compound & system & functional & remark & standard deviation of the whole ESR pattern from In, Ga and H hyperfine splittings [mT] & standard deviation of the whole ESR pattern from In, Ga and H hyperfine splittings (without the nucleus that adds most) [mT] & participation ratio of the spin (as a share of a cell of about 170 atoms) \\
\hline
amorphous InGaZnO$_4$ quenched at 3 K/ps & O vacancy holding two H (charge +1; as H2; the missing O was bonded to 1 In, 1 Ga and 1 Zn; nearest metals In at 2.1 Å, Zn at 2.4 Å, Zn at 2.9 Å, Ga at 3.0 Å and Ga at 3.2 Å) & r²SCAN & not checked against measurements; a learned potential made the glass; it may ionize in a larger cell; this form is never the stable one in HSE06 & 666.2 & 10.4 & 0.027 \\